[HSEsol] HfTiN in No. 156, (11-20)-oriented surface, t_film = 6.2 Å: calculated band gap Eg = 0.00 eV
[HSE06 hybrid DFT] Mg3Zr4, film, in (101) orientation,, approximately 9 Å thick, {771} in cubic notation: calculated band gap Eg = 0.00 eV
[HSE06 hybrid DFT] CaHgO2 in No. 194, (11-20)-oriented surface, t_film = 7.1 Å: calculated band gap Eg = 3.81 eV
[r2SCAN+rVV10] RhAsP in P21/c: calculated band gap Eg = 0.62 eV
[AM05] SrB2C2 in No. 140: calculated band gap Eg = 0.26 eV
[DFT (PBEsol)] YInSe3 in No. 11, (100)-oriented surface, t_film = 13.9 Å: calculated band gap Eg = 1.67 eV
[DFT (PBEsol)] YSc2GaC in No. 123: calculated band gap Eg = 0.00 eV
[r2SCAN meta-GGA] YSeO3F in No. 11, (010)-oriented surface, t_film = 10.5 Å: calculated band gap Eg = 4.26 eV